Computed values

GGA-PBEsol run on monoclinic LiAgCS3 (#9) finished: electron effective mass m* = 1.94 m_0
GGA-PBEsol run on cubic ordered Ge2.5Si0.5N4 (#216) finished: electron effective mass m* = 0.37 m_0
GGA-PBE run on RbLiSn2Cl6 (P4/mmm), at 3 GPa finished: electron effective mass m* = 0.12 m_0
BLYP run on trigonal MgCd2ZnS4 (#156), +2% uniaxial strain along [1-100] finished: electron effective mass m* = 0.18 m_0
r2SCAN meta-GGA run on rhombohedral KLiTaNbO6 (#146) finished: electron effective mass m* = 1.50 m_0
GGA-PBE run on monoclinic PbAl2O4 (lead aluminate) (#9), on the lattice of PbGa2O4 (remark: doubtful) finished: electron effective mass m* = 0.88 m_0
GGA-PBEsol run on titania(B), +0.75% uniaxial strain along [010] finished: electron effective mass m* = 2.09 m_0 [expt.: unstrained TiO2 (anatase, I41/amd): electron mass = 1 m_e (smallest effective mass, slightly oxygen-deficient)]
GLLB-SC run on alpha-lead difluoride (#62), +2.4% biaxial strain in the (001) plane finished: electron effective mass m* = 0.77 m_0
GGA-PBEsol run on trigonal NaSbSeTe (#156) finished: electron effective mass m* = 0.11 m_0
AM05 run on orthorhombic SrScCuS3 (#63), on the lattice of SrLuCuS3 finished: electron effective mass m* = 0.74 m_0
PBE+D3(BJ) run on rhombohedral In3AlPAs3 (#160) finished: electron effective mass m* = 0.04 m_0
GGA-PBE run on cubic CsLiCrO4 (cesium lithium chromate) (#216), -1.5% biaxial strain in the (111) plane finished: electron effective mass m* = 3.55 m_0
optB88-vdW run on trigonal ordered SnS1.5Se0.5 (#156), +1% biaxial strain in the (0001) plane, other dimensions held finished: electron effective mass m* = 0.36 m_0
r2SCAN meta-GGA run on alpha-lead monoxide (#129) finished: electron effective mass m* = 0.33 m_0
GGA-PBE run on WMo2S6, sheet, +2.4% biaxial strain in its plane finished: electron effective mass m* = 0.36 m_0
r2SCAN meta-GGA run on tetragonal Cs3CoBr5 (#140) (remark: doubtful) finished: electron effective mass m* = 4.03 m_0
PW91 run on trigonal Ga2AlAs3 (#156), -1.2% biaxial strain in the (0001) plane finished: electron effective mass m* = 0.07 m_0
GGA-PBE run on monoclinic Al4N3F3 (#5), +2% biaxial strain in the (001) plane, other dimensions held finished: electron effective mass m* = 0.33 m_0
DFT-LDA run on orthorhombic YAlZrO5 (#38), at 6 GPa finished: electron effective mass m* = 0.66 m_0
AM05 run on cubic RbLiTa2O6 (#225), at 7.5 GPa finished: electron effective mass m* = 0.38 m_0
DFT-LDA run on rhombohedral Al7P2As5 (#160), +1% biaxial strain in the (0001) plane, other dimensions held (remark: doubtful) finished: electron effective mass m* = 0.37 m_0
PBE+D3(BJ) run on hexagonal ordered GaTe0.5Se0.5 (#187), -1% biaxial strain in the (0001) plane finished: electron effective mass m* = 0.08 m_0
GGA-PBE run on MnZnHf2O6 (R3) finished: electron effective mass m* = 0.50 m_0
DFT-LDA run on orthorhombic LiSi2N3 (#36) finished: electron effective mass m* = 0.71 m_0